Simulation summary

- hexagonal Ti₅Si₃ [P6₃/mcm, no. 193], magnesium dopant on a silicon site (Mg_Si): r2SCAN meta-GGA Mg magnetic moment 0 Bohr magnetons, relaxation volume ΔV_rel 7.8 Å3, minimum Mg-Ti distance 2.67 angstrom, minimum Mg-Si distance 2.92 angstrom